First-principles data

When a Mn_{Fe} center (site 6 of 6) in Fe6Co4PdNi [P4mm, no. 99] (16.7% Mn) is calculated with DFT (LDA) (remark: doubtful), the N(E) within ~0.4 eV of EF is 1.573 states/eV per atom, the spin polarization near EF is -35.31 %, the total spin moment ms of the cell is 15.05 Bohr magnetons and the highest spin moment of any atom is 2.796 Bohr magnetons.
We ran r2SCAN-L on Sr substituting for Ba in Ba2AuSb [P4/mmm] (25% Sr) and found that its N(E) within ~0.4 eV of EF is 0.351 states/eV per atom.
We ran DFT (PBEsol) on Pt substituting for Cr in CrIr3 [Pm-3m] (11.1% Pt) and found that its N(E) within ~0.4 eV of EF is 0.819 states/eV per atom, its spin polarization near EF is 22.75 %, its total spin moment ms of the cell is 7.571 Bohr magnetons and its highest spin moment of any atom is 1.425 Bohr magnetons.
We ran r2SCAN-L on a Sc_{Ga}^0 center in Sc4AgZnGa2 [R-3m, no. 166] (32-atom cell) and found that its N(E) within ~0.4 eV of EF is 0.926 states/eV per atom.
When Pt2Cu4Al [Cm, no. 8] is calculated with SCAN+rVV10, the N(E) within ~0.4 eV of EF is 0.379 states/eV per atom.
We ran DFT (PBEsol) on a Si_{Ru}^0 center in Zr3MoRu2Si3 [Cm, no. 8] (27-atom cell) and found that its N(E) within ~0.4 eV of EF is 0.409 states/eV per atom.
When a P_{As} center in Sc3AsS2 [C2/m, no. 12] (1 in 5) is calculated with DFT (r2SCAN), the N(E) within ~0.4 eV of EF is 0.441 states/eV per atom.
We ran rMS-RPBEl on a Cu_{Pd} center in HfPtPd2 [P4/mmm, no. 123] (25% Cu) and found that its N(E) within ~0.4 eV of EF is 0.673 states/eV per atom.
We ran hybrid DFT (HSE06) on TiMo7 [R-3m, no. 166] and found that its N(E) within ~0.4 eV of EF is 0.406 states/eV per atom.
When an Au_{Pd} center in Ti6PdIn [Pm-3, no. 200] (1 in 4) is calculated with DFT (PBEsol), the N(E) within ~0.4 eV of EF is 1.223 states/eV per atom.
When Ba2IrAu [R3m, no. 160] is calculated with DFT (PBEsol), the N(E) within ~0.4 eV of EF is 0.759 states/eV per atom.
We ran optB88-vdW on a Mg_{Zn}^0 center in SrMg8Zn4 [C2/m, no. 12] (26-atom cell) (remark: doubtful) and found that its N(E) within ~0.4 eV of EF is 0.391 states/eV per atom.
When a v_{Sb}^0 center in ZrNbSb [I4/mmm, no. 139] (30-atom cell) is calculated with DFT (r2SCAN), the N(E) within ~0.4 eV of EF is 0.603 states/eV per atom.
We ran DFT (PBEsol) on a Se_{Te} center in Y6FeTe2 [P-62m, no. 189] (1 in 6) and found that its N(E) within ~0.4 eV of EF is 1.044 states/eV per atom, its spin polarization near EF is -0.43 %, its total spin moment ms of the cell is 1.256 Bohr magnetons and its highest spin moment of any atom is 1.005 Bohr magnetons.
When an O_{i}^0 center in MnSn4 [Fmmm, no. 69] (30-atom cell) is calculated with DFT (r2SCAN), the N(E) within ~0.4 eV of EF is 0.482 states/eV per atom, the total spin moment ms of the cell is 0.038 Bohr magnetons and the highest spin moment of any atom is 3.616 Bohr magnetons.
When Br substituting for N in RuN2 [Pnnm] (1 in 16) is calculated with r2SCAN+SOC, the N(E) within ~0.4 eV of EF is 0.398 states/eV per atom.
We ran DFT (LDA) on Sn substituting for Ga (site 2 of 2) in Sr5Ga2Bi [I4/mcm] (12.5% Sn) and found that its N(E) within ~0.4 eV of EF is 0.782 states/eV per atom.
We ran DFT (PBEsol) on a Cl_{P} center in Hf4FeP [P4/mcc, no. 124] (1 in 4) and found that its N(E) within ~0.4 eV of EF is 0.939 states/eV per atom.
When CaAuPb2 [P4/nmm, no. 129] is calculated with HISS, the N(E) within ~0.4 eV of EF is 0.385 states/eV per atom.
When a Ge_{Ga} center (site 1 of 2) in FeIr4ZnGa2 [P4/mmm, no. 123] (1 in 8) is calculated with DFT (r2SCAN) (remark: doubtful: the average over energy may be far from the value at the Fermi level itself, and can even change the other way), the N(E) within ~0.4 eV of EF is 0.217 states/eV per atom and the spin polarization near EF is -5.38 %.
We ran DFT (PBEsol) on χ-WCo3 and found that its N(E) within ~0.4 eV of EF is 0.826 states/eV per atom, its spin polarization near EF is -4.26 % and its highest spin moment of any atom is 0.319 Bohr magnetons.
We ran OFR2 on an I_{S} center (site 1 of 2) in Sc8P3S4O [R-3m, no. 166] (1 in 8) and found that its N(E) within ~0.4 eV of EF is 0.440 states/eV per atom.
When La2Rh4AlGe3 [P-4m2, no. 115] is calculated with HISS, the N(E) within ~0.4 eV of EF is 0.475 states/eV per atom.
When a Sn_{Cu}^0 center (next to 2 Cu, 6 Pd and 4 Sn) in Pd2CuSn [Pmmm, no. 47] (32-atom cell) is calculated with DFT (r2SCAN), the N(E) within ~0.4 eV of EF is 0.453 states/eV per atom.
When Ti substituting for In (site 2 of 2) in In3Te4 [R-3m] (1 in 12) is calculated with r2SCAN+D3(BJ), the N(E) within ~0.4 eV of EF is 0.290 states/eV per atom.
When a neutral Sn-on-Sb antisite (site 2 of 3) in Ba2Sn2Sb3 [P-1] (28-atom cell) is calculated with rMS-RPBEl, the N(E) within ~0.4 eV of EF is 0.323 states/eV per atom.
When TiIr7 [Fm-3m, no. 225] is calculated with DFT (r2SCAN), the N(E) within ~0.4 eV of EF is 0.708 states/eV per atom.
When a Bi_{Te}^0 center in La3Bi2Te [Immm, no. 71] (30-atom cell) is calculated with r2SCAN+SOC, the N(E) within ~0.4 eV of EF is 0.387 states/eV per atom.
We ran DFT (PBEsol) on Pt substituting for Ni (site 1 of 3) in CoNi3CuAl5 [P4mm] (1 in 12) and found that its N(E) within ~0.4 eV of EF is 0.412 states/eV per atom, its spin polarization near EF is 2.97 %, its total spin moment ms of the cell is 1.482 Bohr magnetons and its highest spin moment of any atom is 0.415 Bohr magnetons.
We ran DFT (r2SCAN) on SrMg2Pd [Cmcm, no. 63] and found that its N(E) within ~0.4 eV of EF is 0.527 states/eV per atom.
When a Mo_{Mn} center in Mn2Ga5 [P4/mbm, no. 127] (1 in 12) is calculated with DFT (PBEsol), the N(E) within ~0.4 eV of EF is 0.451 states/eV per atom, the spin polarization near EF is -16.36 %, the total spin moment ms of the cell is 23.4 Bohr magnetons and the highest spin moment of any atom is 2.470 Bohr magnetons.
When Zn substituting for In in Hf10In3Sb3 [P-62m] (1 in 6) is calculated with DFT (PBEsol), the N(E) within ~0.4 eV of EF is 0.619 states/eV per atom.